Calculated properties

crystal & symmetry & system & method & WF [eV] \\
\hline
monoclinic Ag2Te2Se & C2/m, No. 12 & (010)-oriented surface, film 8.2 angstroms in thickness & PBEsol & 5.03 \\